Computed values

WGe2 in I4/mmm, (100) surface, 8.3 Å film
functional: r²SCAN+rVV10
DOS near EF (about ±0.2 eV): 0.498 states/eV per atom

h-magnesium monoxide(112̄0) surface in P6₃/mmc, 10.5 Å film
functional: DFT (PBEsol)
avg. NN distance rNN: 1.994 Å
vertical distance between the film's topmost and bottommost nuclei: 8.739 Å
shortest interatomic distance d_min: 1.971 Å

W₂MoGeSi₅(0 1 0) surface in Cm, 9.1 Å film
functional: DFT (PBEsol)
DOS near EF (about ±0.2 eV): 0.531 states/eV per atom

MgZnO2 in R-3m, (10-10) surface, 5.2 Å film
functional: rev-vdW-DF2
EA: 3.63 eV

eta-AuSn₄(1 1 0) surface in Ccce, 5.7 Å film
functional: DFT (r2SCAN)
vacuum work function: 4.39 eV

gamma′-TaCo₃, zirconium replacing tantalum, 1 in 8
functional: PET-OMAD-S (machine-learned potential)
ΔE_sub: 0.35 eV

molybdenum tetraphosphide(0 0 1) surface in C2/c, 10.8 Å film
functional: DFT (PBEsol)
surface formation energy: 1.18 J m-2

ordered Hf₀.₅Zr₀.₅N(112̄0) surface in P6̄m2, 9.4 Å film
functional: DFT (PBE)
vacuum work function: 3.81 eV